Computed values

| formula | case | functional | remark | adsorption energy for molecular (undissociated) adsorption, negative if favourable [eV] |
|---|---|---|---|---|
| clean (0001) surface of ruthenium | methoxo(methyl)bis(methylcyclopentadienyl)hafnium adsorbed on a full inhibitor layer of aniline (bound by aniline → C6H6N* + ½ H2; 1.9 per nm²), 1.57 nm² cell | r²SCAN+rVV10 | not checked against measurements | -1.11 |
| a-HfO₂ with an OH site density of 6.7 sites/nm² | butylamine adsorbed, 1.19 nm² cell | HSE06-D3(BJ)//r²SCAN+rVV10 | not checked against measurements; one patch of a glass that a learned potential made | -1.57 |
| a-SiO₂ with an OH site density of 4.1 sites/nm² | MoCl5 adsorbed on a full inhibitor layer of tris(dimethylamino)(methyl)silane (bound by SiMe(NMe2)3 + H* → SiC5H15N2* + C2H7N; 1.4 per nm²), less one molecule per cell,, 1.45 nm² cell | optB88-vdW//r²SCAN+rVV10 | not checked against measurements; one patch of a glass that a learned potential made; the slab has a lower form | -1.46 |
| amorphous Si₃N₄ surface with 4.3 NH₂ nm⁻² and 4.3 NH nm⁻² | tetrakis(dimethylamido)hafnium adsorbed on a full inhibitor layer of 2,2,6,6-tetramethyl-3,5-heptanedione (enol) (bound by Hthd + NH2* → C11H19O2* + NH3; 1.7 per nm²), 1.16 nm² cell | optB88-vdW//r²SCAN+rVV10 | not checked against measurements; one patch of a glass that a learned potential made; the slab has a lower form | -0.93 |
| bare Mo(110) | bis(ethylbenzene)molybdenum adsorbed on a full inhibitor layer of ethanol (bound by EtOH → C2H5O* + ½ H2; 5.9 per nm²), 1.54 nm² cell | r²SCAN+rVV10 | not checked against measurements | -0.50 |
| a-Al₂O₃ with an OH site density of 7.2 sites/nm² | bis(cyclopentadienyl)dihydridomolybdenum adsorbed on a full inhibitor layer of bis(dimethylamino)dimethylsilane (bound by SiMe2(NMe2)2 + H* → SiC4H12N* + C2H7N; 1.8 per nm²), 1.11 nm² cell | ωB97M-V//r²SCAN+rVV10 | not checked against measurements; one patch of a glass that a learned potential made; the slab has a lower form | -0.69 |
| hydroxylated m-ZrO₂(1̄11), bridging OH coverage 4.5 nm⁻² | MoCl5 adsorbed on a full inhibitor layer of aniline (bound by aniline + OH* → C6H6N* + H2O; 2.3 per nm²), 1.33 nm² cell | HSE06-D3(BJ)//r²SCAN+rVV10 | not checked against measurements | -2.68 |
| bare W(110) | MoF6 adsorbed on a full inhibitor layer of acetic acid (bound by AcOH → C2H3O2* + ½ H2; 7.4 per nm²), 1.48 nm² cell | optB88-vdW//r²SCAN+rVV10 | not checked against measurements; the adsorbed precursor is ionized, so this holds only at about one per cell | -1.64 |
| clean (111) surface of copper | tris(dimethylamino)(methyl)silane adsorbed, 0.88 nm² cell | rev-vdW-DF2//r²SCAN+rVV10 | this method missed its lab check on desorption | -0.60 |
| pristine TiN(100) | (1-ethyl-1,4-cyclohexadiene)(ethylbenzene)ruthenium adsorbed on a full inhibitor layer of butylphosphonic acid (bound by BuPO3H2 → PC4H10O3* + ½ H2; 5.6 per nm²), less one molecule per cell,, 1.78 nm² cell | rev-vdW-DF2//r²SCAN+rVV10 | not checked against measurements; its electronic state is in doubt | -0.52 |
| H-passivated Si(110) with a single H bonded to every outermost Si atom | SiH4 adsorbed, 1.25 nm² cell | r²SCAN+rVV10 | not checked against measurements | -0.15 |
| a-TiO₂ with an OH site density of 4.1 sites/nm² | MoCl5 adsorbed on a full inhibitor layer of (dimethylamino)trimethylsilane (bound by SiMe3(NMe2) + H* → SiC3H9* + C2H7N; 3.4 per nm²), less one molecule per cell,, 1.46 nm² cell | rev-vdW-DF2//r²SCAN+rVV10 | not checked against measurements; one patch of a glass that a learned potential made | -0.75 |